Computed values

- C6H4F8N2O6 (P-1), +0.8% biaxial strain in the (100) plane: HISS calculated smallest direct gap 7.376 eV